Calculations on an In atom (bonded to 6 O at 2.10 to 2.29 Å) (the higher in coupling of 2 such) in glassy In2O3 (undefected host, quenched structure no. 7) with r²SCAN (remark: such values missed their lab check, which had only other elements; a learned potential made the glass) yield a C_Q (e²qQ/h) of ¹¹⁵In of 260 MHz and an asymmetry parameter η of the electric field gradient tensor of 0.30. Calculations on the Mg_Al–H_i center in α-aluminum(III) oxide (spin-polarized, total moment 1 μB at charge state -1 and 0 μB at charge state -2, not the lowest-energy structure but a metastable one at charge state -1) with HSE (remark: one charge is never the lowest (negative U); the pair isn't bound at some charges; from an extrapolated curve; such barriers missed their lab check, and real ones can be far lower) yield an E_b,p (classical, CC diagram, q = -2 before capture) of 1.13 eV. Calculations on C on N's site next to S on N's site in wurtzite AlN (space group P63mc) (charge +1, spin 1/2, about Cs symmetry, nucleus: Al with 2 N at 1.84 Å, 1 C at 1.94 Å and 1 S at 2.30 Å, 1.94 Å from the atom with the most spin) with HSE (remark: the isotropic part lacks core polarization) yield a smallest-magnitude principal value of the ²⁷Al hyperfine tensor of 28.9 MHz, an aluminum-27 A-tensor principal value ranked second by magnitude of 30.3 MHz and a principal ²⁷Al hyperfine coupling of largest magnitude of 57.2 MHz. Calculations on water-induced Si–O bond scission in aqueous Si(OH)2F-OSi(OH)3 (a molecular model of SiO2) (6 additional explicit water molecules, pure water, associative mechanism) with LC-ωPBE-D3(BJ)/SMD//B3LYP-D4 (remark: this method missed its lab check) yield a Gibbs free energy of the product complex relative to the separated reactants at 25 °C of 14.9 kJ mol⁻¹. Calculations on the elementary step ScI3* → ScI2* + I* on Al3Sc(111) (Al/Sc termination, CH3 precoverage 8.6 nm⁻²) (A = 1.16 nm²) with RPBE//rev-vdW-DF2 (remark: it binds differently on the clean surface) yield a transition-state destabilisation relative to the clean surface, both energies referenced to the gas (positive = less stable) of 3.32 eV. With G₀W₀@r2SCAN + r2SCAN relaxation energies, we obtain for Pb_Ga in luzonite AlGa3As4 (space group P-43m) (alloy with an ordered atomic arrangement) (remark: spin-orbit coupling matters here, and is left out; a charge may not be stable; not converged with the cell's size; not checked against measurements) a (-1/0) CTL above the VBM of 1.75 eV. Calculations on CH2OH on Ru(10-15) with 1.2 chd nm⁻² preadsorbed (1.69 nm² cell, chd: 1,3-cyclohexadiene) with rev-vdW-DF2 yield a smallest bond length between C of the adsorbate and Ru of the surface of 2.09 Å, a smallest bond length between O of the adsorbate and Ru of the surface of 2.23 Å, a C–H bond length in the adsorbate of 1.10 Å, a C–O bond length in the adsorbate of 1.47 Å and an O–H bond length in the adsorbate of 0.99 Å. With HSE06 ΔSCF on r2SCAN+rVV10 geometries, we obtain for a C atom (in a molecule with no bond to the surface; bonded to 3 F and C) of intact adsorbed CF3COOH on α-cristobalite SiO2(101) with 2.4 OSiMe3 and 2.4 OH per nm² (coverage 0.61 per nm²) (remark: not checked against measurements; one of several forms of this termination; at best metastable, as a reacted form is lower) a C 1s binding energy shift relative to C bonded to 3 F and C in gas-phase CF3COOH of -1.21 eV. With GGA-PBEsol, we obtain for the Ni impurity in the coherent twin boundary (Σ3 [1-10](111) symmetric tilt) of FCC Rh (with 1.33 solute atoms per square nanometre) (remark: the same calculation in r2SCAN missed its lab check) a min. E_seg, E(most stable segregation site) − E(most stable site in bulk Rh) of -0.03 eV. With r2SCAN on HSE06 geometries, we obtain for S on C's site next to interstitial F in 4H-SiC (space group P63mc) (4H polytype, charge 0, spin 1/2, on the hexagonal site of C, about Cs symmetry, nucleus: Si with 3 C at 1.84 to 1.85 Å and 1 S at 2.16 Å, with the most spin) (remark: probably depends on the cell's size) an integrated spin magnetization in the atom's Voronoi volume of 0.192 electrons. Calculations on an O atom (bonded to 3 In and 1 Zn; 2.76 Å from the defect) at interstitial H (charge -1; as H on metal; nearest metals Zn at 1.8 Å, In at 1.9 Å, Zn at 2.3 Å, Zn at 2.9 Å and In at 3.5 Å) in amorphous indium zinc oxide with an atomic In:Zn ratio of 2:1 with r²SCAN (remark: not checked against measurements; a learned potential made the glass; usually not the lowest form at this charge; without the cell's charged background, about 0.2 eV higher per unit of positive charge; with the core hole its sign may differ) yield a ΔE_B(O 1s, initial state) with respect to the pristine-film O average of -0.06 eV and an initial-state oxygen 1s core-electron binding energy minus that of the same atom without the defect of -0.05 eV. Calculations on the reaction Ni* + 2 F* + TMEDA(g) → Ni vacancy + NiF2(TMEDA)(g) (TMEDA = tetramethylethylenediamine) at a top Ni atom (originally bonded to 5 F) on (110)-oriented NiF2 surface (cell area 1.20 nm²) with HSE06-D3(BJ)//r2SCAN+rVV10 (remark: not checked against measurements; another spin state is close in energy) yield an overall ΔE per removed atom of 3.00 eV. Calculations on an O atom (bonded to 2 In and 2 Zn; 2.83 Å from the defect) at an O vacancy holding one H (charge +1; as H on metal; the missing O was bonded to 1 In and 3 Zn; nearest metals Zn at 2.1 Å, Zn at 2.2 Å, Zn at 2.4 Å, In at 2.4 Å and Zn at 3.1 Å) in amorphous In-Zn oxide (In:Zn = 1:5) with LAK on r2SCAN geometries (remark: such values missed their lab check; a learned potential made the glass) yield a ¹⁷O quadrupolar coupling constant C_Q of 1.39 MHz. With ωB97X-D3(BJ), we obtain for an intermediate of the gas-phase ligand exchange Ni(Me-amd)2 + SiH2Cl2 → Ni(Me-amd)Cl + SiH2ClN(C(CH3)(NCH3))(CH3) (singlet, with both the old and the new bonds; Me-amd: N,N'-dimethylacetamidinate) (remark: spin-contaminated) an unsigned net spin population on reactant 1's atoms of 0.03. Calculations on a Zn atom (bonded to 4 O and 1 H; to 5 O without the defect; 1.85 Å from the defect) at interstitial H (charge -1; as H on metal; nearest metals In at 1.8 Å, Zn at 1.9 Å, Ga at 2.3 Å, In at 2.6 Å and In at 3.5 Å) in amorphous In-Ga-Zn oxide (In:Ga:Zn = 2:3:1) with LAK on r2SCAN geometries (remark: such values missed their lab check; a learned potential made the glass; usually not the lowest form at this charge; includes a lasting rearrangement of the glass) yield a nuclear quadrupole coupling constant C_Q of ⁶⁷Zn of -18.8 MHz. With r²SCAN, we obtain for the C_O–W_Hf center in monoclinic hafnium(IV) oxide (space group P2_1/c) (ground-state configuration in each charge state) (remark: the supercell may bias an open shell's anisotropy; not checked against measurements) a linear strain dependence of the formation energy under in-plane biaxial tension on (001), defect charge -1, Fermi level pinned at the valence band edge of 16 meV/% and a strain derivative of the defect formation energy under uniaxial tension along [100], charge state -1, Fermi level at the VBM of -52 meV/%. With ωB97M-V/SMD//B3LYP-D4, we obtain for the second transition state in the aqueous cleavage of the Y-O bond of Y(OH)2(H2O)-OY(OH)2(H2O) (a cluster model of Y2O3) by HF with H3O⁺ (3 further explicit waters, etchant at 1 mol/L, its parts already together, a path on which the metal first binds the new group; at this point: Y-O breaks) an Y-O WBO (bond to leaving group) of 0.08, a central Y atomic charge (IAO) of 1.50 e and an intrinsic atomic orbital (IAO) charge of the departing oxygen of -0.86 e. Calculations on the Y_La–Y_La center in A-lanthanum sesquioxide (charge -1, spin 1/2, about C1 symmetry, nucleus: Y with 7 O at 2.22 to 2.95 Å, part of the defect, 5.26 Å from the atom with the most spin) with r2SCAN on HSE06 geometries (remark: the defect's images may have set the spin's place; the isotropic part lacks core polarization) yield a ⁸⁹Y isotropic hyperfine coupling constant of 3.33 MHz and a ⁸⁹Y uniaxial hyperfine constant (A∥ − a_iso)/2 of -0.53 MHz. Calculations on Mn_Al at the Al-terminated θ-CuAl2(001)/TiN(001) coincidence interface (solute coverage 1 atom per 0.72 nm², 1:4 coincidence cell, 0° rotation, TiN strained 0.3% and 0.3%) with r²SCAN (remark: not checked against measurements; an idealized interface, with no sites tried inside the TiN) yield a free-surface segregation energy E_seg^FS (solute on the TiN fracture surface, referenced to a substitutional site in bulk CuAl2, negative if bound) of 2.57 eV. With r²SCAN, we obtain for Ta diffusion by exchange with a vacancy in RhSi (rhodium monosilicide) (space group Pnma) (at a Rh lattice site with a paired Rh vacancy, cell axes ordered b < a < c) (remark: not checked against measurements; may not be converged with the cell's size) a solute–vacancy binding energy (positive = attractive) of 0.31 eV. Calculations on the gas-phase ligand-exchange TS for SiCl(CH3)3 + GeH4 → SiHCl(CH3)2 + GeH3CH3 (singlet PES) with ωB97X-D3(BJ) yield a length of the developing germanium–carbon bond of 2.18 Å and a Mayer bond index for the forming Ge-C bond of 0.53. Calculations on an O atom (bonded to 1 Ga and 2 Zn at 1.85 to 1.99 Å) in amorphous Ga-Zn oxide (Ga:Zn = 2:1) (defect-free, quenched sample 8) with r²SCAN (remark: such values missed their lab check; a learned potential made the glass) yield a ¹⁷O quadrupolar coupling constant C_Q of -3.34 MHz and an asymmetry parameter η of the electric field gradient tensor of 0.45. With rev-vdW-DF2 with HSE06 band edges, we obtain for Ag_In in AlIn3As4 (space group P-43m) (ordered compound, μ_i set to the pure elements) (remark: not checked against measurements) an energy of defect formation with the Fermi level at the gap centre of 1.86 eV and a defect charge state q (E_F at midgap) of -1 e. Calculations on gaseous Ir(cyclo[C(CHCH3)CHCHCHCH])(CO)2 with ωB97M-V//ωB97X-D3(BJ) yield a ground-state spin multiplicity (2S+1) of 2.